Simulation summary

When the (100) surface plane of Pd₇Se₂ in P2₁/c (Pd-terminated, with Pd and Se beneath) is calculated with r²SCAN, the outward relaxation of surface Pd atoms relative to the slab center is -0.43 Å.
We ran r²SCAN on the (111) surface plane of B2 TcV (terminated by a half-occupied layer of Tc, with V beneath) and found that its outward relaxation of surface Tc atoms relative to the slab center is -0.28 Å.
We ran r2SCAN with HSE06 band edges on V(Ga) in GaSr₂BaO₄F in I4/mcm (in the growth that favours it most) and found that its energy of defect formation with the Fermi level at the gap centre is 1.43 eV.
We ran r²SCAN on the (0001) surface of Mg4PdAu3 in R-3m (ending in Mg over Au and Mg) and found that its vacuum work function is 3.37 eV.
When the (110) surface plane of stannite-type CdCu₂SiTe₄ (terminated by a half-occupied layer of Cu, with Te beneath, from the bulk band edges) is calculated with HSE06, the E_vac − E_VBM is 5.43 eV.
We ran r2SCAN with HSE06 band edges on In vacancy in Sc4In2O9 in P-3c1 and found that its number of singly occupied orbitals in the +2 charge state is 1, its number of singly occupied orbitals in the +1 charge state is 2, its number of singly occupied orbitals in the 0 charge state is 1, its number of singly occupied orbitals in the -1 charge state is 0.00, its number of singly occupied orbitals in the -2 charge state is 1 and its number of singly occupied orbitals in the -3 charge state is 0.00.
When the (010) surface of Sn2P2S6 in P21/c (ending in S over S, from the bulk band edges) is calculated with HSE06, the conduction band minimum below the vacuum level is 3.91 eV.
When monoclinic Nb₁₂O₂₉ is calculated with r²SCAN, the magnetic moment per atom is 0.03 μB/atom.
When the (201) surface of Y2MgCu2 in P4/mbm (ending in Cu over Y) is calculated with r²SCAN, the surface formation energy is 1.12 J/m².
When the (110) surface plane of Be₁₃Sr in Fm3̄c (Be-terminated, with 2 Be beneath) is calculated with r²SCAN, the vacuum work function is 4.43 eV.
When manganese dissolved at low concentration in Zn₂Ca in P6₃/mmc is calculated with r²SCAN (remark: it replaces Zn), the enthalpy of solution at saturation is 0.17 eV, the relaxation volume ΔV_rel is 3.1 Å³ per solute atom and the solute magnetic moment is 4.0 μB.
We ran r2SCAN with HSE06 band edges on Li(Ca) in barium calcium tungstate in I4/m (in the growth that favours it most) and found that its charge-state +1 formation energy (EF at the VB maximum) is 0.17 eV, its charge-state 0 formation energy (EF at the VB maximum) is 0.96 eV and its charge-state -1 formation energy (EF at the VB maximum) is 1.87 eV.